Calculated properties

CaMgO₈Ti₄ (Amm2) was studied in DFT-LDA (remark: doubtful: it includes the strain energy of another functional's geometry), where its energy of mixing ΔE_mix (reference states: CaTi₂O₄ and MgTi₂O₄, both in space group Cmcm) equals 9.872 meV/atom.